DFT results

PBEsol gives Zn2LaPtGa [I4mm] an enthalpy of formation of -0.64 eV/atom.
RPA@r²SCAN gives TiAl2Si [I4/mmm] (remark: doubtful: it includes the strain energy of another functional's geometry) an enthalpy of formation of -0.36 eV/atom.
r²SCAN+rVV10 gives BaIrAsO6 [P312] an enthalpy of formation of -1.70 eV/atom.
HSE06 gives BaAg2SiSe4 [I222] an enthalpy of formation of -0.93 eV/atom.
r²SCAN+rVV10 gives Cd2Hg3Zn3Te8 [P3m1] an enthalpy of formation of -0.36 eV/atom.
r²SCAN+SOC predicts that Y3SeS2 [P-3m1] has an enthalpy of formation of -2.21 eV/atom.
SOGGA gives Pd2AuSn2 [P3m1] an enthalpy of formation of -0.45 eV/atom.
PET-OMat-S (machine-learned potential) gives Cd2Zn2S3Se [Pm] an enthalpy of formation of -0.70 eV/atom.
LAK gives Ca3Zn3Bi2SbH3 [R3] (remark: doubtful: it includes the strain energy of another functional's geometry) an enthalpy of formation of -0.46 eV/atom.
vdW-DF2 gives Sc6SbAs3Se2 [C2] an enthalpy of formation of -1.35 eV/atom.
RPA@r²SCAN predicts that NaHTe [P21/m] (remark: doubtful: it includes the strain energy of another functional's geometry) has an enthalpy of formation of -0.50 eV/atom.
SevenNet-0 (machine-learned potential) gives Fe3Cu4Ga [P4/mmm] an enthalpy of formation of 0.03 eV/atom.
r²SCAN+rVV10 predicts that Ge3Sn2S5Se5 [P3m1] has an enthalpy of formation of -0.33 eV/atom.
HSE06 gives BaSrPdAg [Amm2] an enthalpy of formation of -0.47 eV/atom.
PBEsol gives Ga2TaSbO8 [Cmmm] an enthalpy of formation of -2.04 eV/atom.
LDA gives TaNb2C2 [R-3m] (remark: doubtful: it includes the strain energy of another functional's geometry) an enthalpy of formation of -0.65 eV/atom.